| crystal | symmetry | method | remark | top zone-centre optical mode [cm^-1] |
|---|---|---|---|---|
| Ti4CoGa3 | P4/mmm | PET-OMat-S (machine-learned potential) | without LO-TO splitting | 256 |
| Mg3Cd2ZnSe6 | P3m1 | PET-OMat-S (machine-learned potential) | without LO-TO splitting | 303 |